Simulation summary

InGaSe3 (space group Cc) / HSEsol / atomic volume: 26.6 Å³ per atom
OsOBr₂ (space group Immm) / SevenNet-0 (machine-learned potential) (remark: doubtful: it includes the strain energy of another functional's geometry) / formation energy per atom: -0.67 eV per atom